First-principles data

- Mo2N (I41/amd, tetragonal), freestanding 1.12-nm-thick (101)-oriented thin film, 18 atomic planes, both surfaces ending in Mo 0.94 Å above the adjacent Mo/N plane as cut, [1-1-1] transport direction, at 300 K: r²SCAN (remark: not checked against measurements) ballistic conductance per width (Fermi level shifted by -0.2 eV) 5.01 G₀/nm, ballistic conductance per width (Fermi level shifted by -0.1 eV) 4.93 G₀/nm, ballistic conductance per width (Fermi level shifted by +0.1 eV) 5.94 G₀/nm, ballistic conductance per width (Fermi level shifted by +0.2 eV) 6.96 G₀/nm
- GaN, Mn_Ga-B_Ga complex, charge -1, C1 symmetry, local vibrational mode: the 3rd highest of 7, mostly of atoms other than the defect's B, in a phonon gap: HSE06 at r2SCAN's lattice (remark: its lab check passed, but had no case like this) harmonic wavenumber 512 cm-1
- MgO, N_O-N_O complex, charge -1, spin 1/2, about D2h symmetry, nucleus: O with 6 Mg at 2.08 to 2.14 Å, 3.02 Å from the atom with the most spin, mean of 8 alike: DD-PBE0 on HSE06 geometries isotropic ¹⁷O hyperfine coupling a -0.45 MHz, axial ¹⁷O hyperfine coupling b (A∥ = a + 2b) -0.78 MHz, quadrupole coupling eQVzz/h of ¹⁷O 0.22 MHz, net spin on the atom (in its Voronoi cell) 0.003 electrons
- reactant complex of the gas-phase ligand exchange Ni(tmeda)Cl2 + AlI3 → Ni(tmeda)ClI + AlClI2, triplet; tmeda: tetramethylethylenediamine: ωB97M-V//ωB97X-D3(BJ) (remark: not checked against measurements) enthalpy at 298 K relative to the separated reactants -123.0 kJ/mol
- added Co atom in a-La2O3, mean over the most stable site of each cell: r²SCAN (remark: not checked against measurements; a learned potential made the glass) transition level above valence band (+2/+1) 1.51 eV
- single tantalum adatom on iridium (111) subjected to 1.5% in-plane biaxial compression: transition-state theory on PBEsol with r2SCAN+rVV10's prefactor (remark: not checked against measurements) rate per path of hopping in the easiest direction (25 °C) 1200 s⁻¹, rate per path of hopping in the easiest direction (100 °C) 92000 s⁻¹, rate per path of hopping in the easiest direction (250 °C) 1.2e+07 s⁻¹, rate per path of hopping in the easiest direction (400 °C) 1.9e+08 s⁻¹
- HfSiO4 (I41/amd), Ti on Hf's site, charge -1, spin 1/2, about D2d symmetry, nucleus: O with 1 Si at 1.61 Å, 1 Hf at 2.08 Å and 1 Ti at 2.27 Å, 2.27 Å from the atom with the most spin, mean of 4 alike: HSE principal ¹⁷O hyperfine value (smallest in size) 1.08 MHz, principal ¹⁷O hyperfine value (middle in size) 1.90 MHz, principal ¹⁷O hyperfine value (largest in size) 2.68 MHz, core-polarization part of the isotropic ¹⁷O hyperfine coupling -0.64 MHz
- hydroxylated α-Al2O3(0001), with 15.3 bridging OH per nm², band of the O-H stretch of hydrogen-bonded OH bonded to two Al (the 2nd highest in wavenumber of 4 such; one mode per cell) at the reacting site after the step O-H* + (O)2HfCl2* → (O)3HfCl* + HCl (earlier: HfCl4 binds at O-H and loses Cl as HCl, then the grafted group loses Cl as HCl to another O-H), 1.4 nm² cell: GGA-PBEsol (remark: such values missed their lab check in r2SCAN+rVV10; the product may have lower forms) harmonic wavenumber 3582 cm-1
- gaseous Cu(thd)2⁻, singlet, anion of: bis(2,2,6,6-tetramethyl-3,5-heptanedionato)copper: ωB97X-D3(BJ) Hirshfeld charge on the Cu atom 0.34 e, Hirshfeld charge on each 2,2,6,6-tetramethyl-3,5-heptanedionato ligand -0.67 e
- cubic BN (F-43m) with Si on 1.56% of the N sites (1.3×10²¹ cm⁻³), periodic array of neutral dopants, at the undoped r2SCAN lattice, site symmetry 3m, no spin-orbit coupling: HSE06 on r2SCAN geometries (remark: not checked against measurements; another form is close in energy, and other methods may prefer it) calculated mean energy of the majority-spin Si p level in the gap (above the valence band edge) 1.69 eV, calculated bottom of the majority-spin Si p level in the gap (above the valence band edge) 1.53 eV, calculated top of the majority-spin Si p level in the gap (above the valence band edge) 1.83 eV, filling of the majority-spin Si p level in the gap 100 %, share on Si of the majority-spin Si p level in the gap 26 %
- zinc-blende AlAs (F-43m), interstitial H, net spin 1 μB at charge 0 and 0 μB at charge -1: HSE (remark: one charge is never the lowest (negative U); from an extrapolated curve; such barriers missed their lab check, and real ones can be far lower) classical capture barrier from the configuration-coordinate curves (electron capture at charge 0) 0.14 eV, Marcus capture barrier (electron capture at charge 0) 0.24 eV, classical capture barrier from the configuration-coordinate curves (hole capture at charge -1) 0.01 eV, Marcus capture barrier (hole capture at charge -1) 0.03 eV
- cassiterite (tin dioxide), Re substitutional on Sn, lowest formation energy configuration for each q: r²SCAN (remark: not checked against measurements) relaxation volume (charge +1, Fermi level at the valence band top) -4.1 Å³, relaxation volume (charge +1, Fermi level at the conduction band bottom) 4.5 Å³
- ZrO2/SiO2 on Si(001), O atom (bonded to 1 H at 0.99 Å and 2 Si at 1.79 to 1.80 Å; bonded to the added H; at the Si/SiO2 interface at the channel's upper face) at interstitial H (charge +1; 1.0 Å into the amorphous SiO2 from the Si/SiO2 interface at the channel's upper face) in a stack: HSE06 ΔSCF (remark: atoms' shifts narrowly missed their lab check; one small model of the interface) core-level O 1s binding-energy shift (relative to the mean line inside the amorphous SiO2 on the channel's upper face without the defect) 1.85 eV
- second transition state in the aqueous oxidation of the Si-Si bond of Si(OH)3-Si(SiH3)2GeH3 (a cluster model of SiGe) by HO2⁻, 3 further explicit waters, etchant at 1 mol/L, multistep oxidation; at this point: Si-O forms, Si-Si breaks, O-O breaks and 2 H transfers: ωB97M-V/SMD//B3LYP-D4 Si-Si Wiberg bond order (bond to the leaving group) 0.57, intrinsic atomic orbital charge on the central Si 1.66 e, intrinsic atomic orbital charge on the leaving Si -0.17 e
- AlN, point defect Fe_Al, q = +2, 3 unpaired spins: r2SCAN + T-matrix (remark: not checked against measurements; the defect's scattering is probably a little low; a charged defect's resonance can depend on the cell's size; leaves out scattering by the defect's spin or reorientation; rough, as its electronic state depends on the k-points; the force constants are rough) lowest resonant phonon-scattering frequency (sharp or broad, from the scattering phase shifts) 6.2 THz
- hydroxylated α-cristobalite SiO2(101) (single silanols, 4.9 OH/nm²), C atom (in C6H13O3V; bonded to 3 H and C; C-C 1.52 Å; one of 2 alike) of the adsorbed product of the step O-VO(OiPr)2* + H → O-VO(OiPr)(OCMe2)* + H2 (earlier: VO(OiPr)3 binds at O-H and loses OiPr as iPrOH), coverage 0.61 × 10¹⁴ cm⁻²: r2SCAN on r2SCAN+rVV10 geometries (remark: the product may have lower forms) Bader charge of C (ground state) -0.04 e, Bader charge of C (with the core hole, counting its charge) -1.09 e, adsorbate's gain of Bader electrons with the core hole (which overstates the charge transfer) 0.07, range of the initial-state C 1s shifts over the like atoms (highest less lowest) 0.07 eV
- m-HfO2, V_O-Sc_Hf complex, charge 0, spin 1/2, on the O site with 3 Hf at a mean 2.08 Å, about C1 symmetry, nucleus: O with 3 Hf at 2.04 to 2.16 Å, 3.73 Å from the atom with the most spin: DD-PBE0 on HSE06 geometries isotropic ¹⁷O hyperfine coupling a -7.96 MHz, axial ¹⁷O hyperfine coupling b (A∥ = a + 2b) -1.42 MHz, quadrupole coupling eQVzz/h of ¹⁷O 1.10 MHz, net spin on the atom (in its Voronoi cell) 0.035 electrons
- ferroelectric LiTaO3 (R3c), Cd on Li's site, with the pure elements as reservoirs: r2SCAN with HSE06 band edges (remark: not checked against measurements) formation energy with Fermi level in mid gap 2.06 eV, most stable charge with Fermi level in mid gap 1 e
- reaction Pt(PF3)2* → Pt(PF3)* + PF3* on Si-terminated PtSi(011) (axes b < a < c) precovered with 10.1 Si per nm², simulation cell of 1.58 nm² in the surface plane: harmonic transition-state theory on RPBE//rev-vdW-DF2 log10 of the forward rate constant in s⁻¹ (200 °C) 8.8, log10 of the forward rate constant in s⁻¹ (300 °C) 9.6, log10 of the forward rate constant in s⁻¹ (400 °C) 10.2, log10 of the backward rate constant in s⁻¹ (300 °C, per site at unit coverages) 11.0
- a-Ga-Zn-O (cation ratio Ga:Zn = 5:1), Ga atom (bonded to 5 O at 1.90 to 1.97 Å), melt-quench model no. 3, without defects: r2SCAN with semicore states (remark: such values missed their lab check; a learned potential made the glass) quadrupole coupling C_Q of ⁷¹Ga 19.7 MHz
- F/Ge(100) at a coverage of 9.4 nm⁻² (substrate initially bare with p(2×2) buckled dimers), recoil ejection of GeF from the surface, one trajectory at a recoil energy of 5.927 eV, collective outward-normal kick to GeF, 2 Ge-Ge and 2 Ge-F surface bonds, Ge 1.73 Å below the highest atom, 1.28 nm² cell, 0 K: r2SCAN molecular dynamics greatest force pulling the GeF back 3.21 eV/Å, rise of the GeF at the greatest force 0.70 Å, angle of its flight from the normal (as the GeF comes clear) 7 degrees, kinetic energy of its lateral motion (as the GeF comes clear) 0.01 eV, kinetic energy of its rotation and vibration (as the GeF comes clear) 0.01 eV, kinetic energy of the slab (as the GeF comes clear) 0.50 eV
- 4H-SiC (P63mc), Mg on Si's site next to S on C's site, 4H polytype, charge +1, spin 1/2, on the quasi-cubic site of C and the quasi-cubic site of Si, about C1 symmetry, nucleus: S with 3 Si at 2.16 to 2.17 Å and 1 Mg at 2.36 Å, part of the defect, 3.29 Å from the atom with the most spin: r2SCAN on HSE06 geometries quadrupole coupling eQVzz/h of ³³S 12.3 MHz, net spin on the atom (in its Voronoi cell) 0.005 electrons
- the gas-phase dissociation Co(CO)2(NO)(NMe3) → Co(CO)(NO)(NMe3) + CO: r2SCAN-D4//ωB97X-D3(BJ) (remark: not checked against measurements) bond dissociation energy at 0 K 1.71 eV
- inward migration of N at the mixed Mo/Si-terminated (110) surface of tetragonal MoSi2, N overlayer of areal density 9.3 nm⁻² (5 atoms per cell), most weakly held atom penetrating from its optimal site on the surface to its optimal site no more than 2.15 Å beneath it, remainder left adsorbed: rev-vdW-DF2 + harmonic transition-state theory (remark: not checked against measurements; the layer reconstructs the surface, and other reconstructions may be lower; metastable, as a structure with another adatom moved lies lower; a whole plane shifted sideways, so it may depend on the slab's size) log10 of the rate constant in s⁻¹ (200 °C) 2.8, log10 of the rate constant in s⁻¹ (300 °C) 4.6, log10 of the rate constant in s⁻¹ (400 °C) 5.9
- HfF4(-111), reaction Hf* + F* + SiCl4(g) → HfCl* + SiFCl3(g) at a top Hf atom (originally bonded to 6 F), 1.78 nm² cell: ωB97M-V//r2SCAN+rVV10 (remark: not checked against measurements) reaction energy of the ligand's uptake -0.31 eV
- C on Ga's site with added H near the interface of Al2O3 on GaN(0001), 3.3 Å inside GaN from interface 1, Al2O3/GaN on the (0001) Ga face: HSE (remark: one site in one model; the passivant doesn't stay bonded at the defect; this method missed its lab check) isotropic C-13 hyperfine coupling of the atom with the most spin (charge state +3) 142.9 MHz
- the gas-phase reaction SnMe3(OAc) → SnMe3 + OAc: CCSD(T)//PBE0-D3(BJ) (remark: not checked against measurements; the program warned about an electronic state) bond dissociation enthalpy at 298 K 410.6 kJ/mol
- Si–O cleavage reaction SiF3–OSn(OH)3 + F⁻ in water (tin silicate cluster model), 3 additional explicit H₂O, etchant at 1 mol L⁻¹, associative reaction path: ωB97M-V/SMD//B3LYP-D4 (remark: this method missed its lab check; the metal has fewer neighbors than in many solids, so may react far more easily than its film; the metal may hold too few waters; forms with a further bridge, which can be much lower, were left out) gas-phase electronic part of the Gibbs energy barrier at 25 °C 10.5 kJ/mol, continuum solvation part of the Gibbs energy barrier at 25 °C 19.5 kJ/mol, zero-point part of the Gibbs energy barrier at 25 °C 0.7 kJ/mol, thermal enthalpy part of the Gibbs energy barrier at 25 °C -0.3 kJ/mol, entropic (-TΔS) part of the Gibbs energy barrier at 25 °C 0.0 kJ/mol
- the reaction Al(CH3)3* → Al(CH3)2* + CH3* on Al/Co-terminated CoAl(110) precovered with 3.3 PF3 per nm², 0.91 nm² cell: harmonic transition-state theory on rev-vdW-DF2 (remark: this method missed its lab check on clean surfaces' barriers; an adsorbed state may be short-lived; no saddle, as the path falls straight to the products; DFT didn't follow the whole path) log10 of the backward rate constant in s⁻¹ (300 °C, per site at unit coverages) -0.3
- gaseous BMe2(NSi2H6), name: (disilylamino)dimethylborane: binary-encounter-Bethe (BEB) theory on G0W0 levels//ωB97X-D3(BJ) (remark: not checked against measurements) electron-impact ionization rate coefficient (Maxwellian electrons, kT = 2 eV) 3.3e-16 m³/s, electron-impact ionization rate coefficient (Maxwellian electrons, kT = 3 eV) 3.3e-15 m³/s, electron-impact ionization rate coefficient (Maxwellian electrons, kT = 5 eV) 2.4e-14 m³/s, electron-impact ionization rate coefficient (Maxwellian electrons, kT = 10 eV) 1.3e-13 m³/s
- amorphous La2Si2O7, reaction La-O + NH3 → La-NH2 + H-O of one molecule with one La-O bond, at one 2.16 Å bond picked for a low transition state and for a low product, with the attacked La bonded to 6 O, and the leaving O to 3 La at angles of 127° and 138° to the bond: r2SCAN+rVV10 (remark: a learned potential made the glass; rough, as the saddle's unstable mode wasn't resolved; the attacked bond doesn't fully break) zero-point correction to the transition-state energy (relative to the free gas and the empty glass) 0.00 eV
- near-interface O vacancy in a-SiO2/β-Ga2O3(-201), 3.7 Å into β-Ga2O3 from interface 1, site bonded to 3 Ga: HSE (remark: one site in one model; a nearby site is lower; a lower state of another sort isn't counted; not converged with the cell's size; this method missed its lab check; includes rebonding) mass-weighted displacement ΔQ between the charge states (+2/0) 15.7 amu^½ Å